Calculated properties

compound; space group; case; theory; result; measured
Cu4HfO4; P21, #4; -; DFT (r2SCAN); "mass density 7.62 g cm⁻³; energy relative to competing phases 90 meV atom⁻¹; cohesive energy per atom 5.22 eV atom⁻¹"; -
BaGe2NbN5; P-62c, #190; -; DFT (r2SCAN); "mass density 5.51 g cm⁻³; energy relative to competing phases 282 meV atom⁻¹; cohesive energy per atom 4.89 eV atom⁻¹; density of states at the Fermi level 0.30 per eV per atom"; -
Zn4As2Se; P-4m2, #115; -; r2SCAN+rVV10; "mass density 5.65 g cm⁻³; energy relative to competing phases 12 meV atom⁻¹; cohesive energy per atom 2.59 eV atom⁻¹"; -
Tl2SnS3; Pnma, #62; -; r2SCAN+rVV10; "mass density 6.62 g cm⁻³; energy relative to competing phases -15 meV atom⁻¹; cohesive energy per atom 3.42 eV atom⁻¹"; Tl2SnS3 (monoclinic, C2/m): density = 6.3 g/cm³ (calculated from lattice parameters, X-ray density)
SrCrTiO6; P-1, #2; -; DFT (r2SCAN); "mass density 3.62 g cm⁻³; energy relative to competing phases 97 meV atom⁻¹; cohesive energy per atom 5.72 eV atom⁻¹"; -
CrNiAg2; Pma2; -; DFT (r2SCAN); "mass density 9.24 g cm⁻³; energy relative to competing phases 61 meV atom⁻¹; cohesive energy per atom 3.41 eV atom⁻¹; density of states at the Fermi level 0.46 per eV per atom"; -
AlSnTaO6; P42nm; -; r2SCAN+rVV10; "mass density 7.23 g cm⁻³; energy relative to competing phases 38 meV atom⁻¹; cohesive energy per atom 6.42 eV atom⁻¹"; -
AlPO4; I-42m, #121; -; DFT (r2SCAN); "mass density 2.73 g cm⁻³; energy relative to competing phases 352 meV atom⁻¹; cohesive energy per atom 5.57 eV atom⁻¹"; AlPO4 (trigonal, P3121): density = 2.556 g/cm³ (single crystal, 298 K)
Te2Se2O3; P212121; -; r2SCAN+rVV10; "mass density 5.30 g cm⁻³; energy relative to competing phases 75 meV atom⁻¹; cohesive energy per atom 3.36 eV atom⁻¹"; -
Cr5Sn; C2/m, #12; -; DFT (r2SCAN); "mass density 6.92 g cm⁻³; energy relative to competing phases 113 meV atom⁻¹; cohesive energy per atom 3.34 eV atom⁻¹; density of states at the Fermi level 0.68 per eV per atom"; -
GeSb2Se5; P21/m, #11; -; r2SCAN+rVV10; "mass density 5.21 g cm⁻³; energy relative to competing phases 12 meV atom⁻¹; cohesive energy per atom 3.18 eV atom⁻¹"; -
BiGa2O5; Pc, #7; -; r2SCAN+rVV10; "mass density 7.84 g cm⁻³; energy relative to competing phases 42 meV atom⁻¹; cohesive energy per atom 4.60 eV atom⁻¹"; -
NiTe2; Pa-3, #205; -; r2SCAN+rVV10; "mass density 8.11 g cm⁻³; cohesive energy per atom 3.49 eV atom⁻¹; density of states at the Fermi level 0.395 per eV per atom"; NiTe2 (melonite, P-3m1): density = 7.58 g/cm³ (298 K, X-ray cell volume)
La2Tc3O9; Pmma, #51; -; hybrid DFT (HSE06); "mass density 6.60 g cm⁻³; energy relative to competing phases 36 meV atom⁻¹"; -
Y3N; I4/mmm, #139; -; DFT (r2SCAN); "mass density 4.94 g cm⁻³; energy relative to competing phases 50 meV atom⁻¹; cohesive energy per atom 5.22 eV atom⁻¹; density of states at the Fermi level 0.57 per eV per atom"; -
TiCrB4; P6/mmm, #191; spin-unpolarized; DFT (r2SCAN); "mass density 4.99 g cm⁻³; cohesive energy per atom 6.15 eV atom⁻¹; density of states at the Fermi level 0.497 per eV per atom"; -
InAlSn3N4; P3m1, #156; -; r2SCAN+rVV10; "mass density 5.12 g cm⁻³; energy relative to competing phases 91 meV atom⁻¹; cohesive energy per atom 4.32 eV atom⁻¹; density of states at the Fermi level 0.19 per eV per atom"; -
MgNH; P-3m1, #164; spin-unpolarized; DFT (r2SCAN); "mass density 1.92 g cm⁻³; cohesive energy per atom 3.65 eV atom⁻¹"; -
LiInF4; I41/a, #88; -; DFT (r2SCAN); "mass density 5.01 g cm⁻³; cohesive energy per atom 4.20 eV atom⁻¹"; -
GaAl3O6; P-1, #2; -; r2SCAN+rVV10; "mass density 4.29 g cm⁻³; energy relative to competing phases 18 meV atom⁻¹; cohesive energy per atom 6.18 eV atom⁻¹"; -
AgSc2O2(PO4); P212121; -; r2SCAN+rVV10; "mass density 4.55 g cm⁻³; energy relative to competing phases 74 meV atom⁻¹; cohesive energy per atom 6.10 eV atom⁻¹"; -
La3GaP4; Pnma, #62; -; r2SCAN+rVV10; "mass density 5.07 g cm⁻³; energy relative to competing phases 83 meV atom⁻¹; cohesive energy per atom 5.15 eV atom⁻¹; density of states at the Fermi level 0.02 per eV per atom"; -
PrCoO3; Cmcm, #63; -; r2SCAN+U; "mass density 5.59 g cm⁻³; energy relative to competing phases 48 meV atom⁻¹"; PrCoO3 (perovskite, Pnma): density = 7.575 g/cm³ (from unit-cell volume)
ZrOS; P213, #198; -; r2SCAN+rVV10; "mass density 4.98 g cm⁻³; energy relative to competing phases -46 meV atom⁻¹; cohesive energy per atom 6.81 eV atom⁻¹"; density = 4.87 g/cm³ (cubic)